## NaLaTi2O6 (Amm2), -1.2% biaxial strain in the (010) plane
PBEsol results
remark: doubtful
hole effective mass m<sub>h</sub>* harmonically averaged over directions: 1.226 m0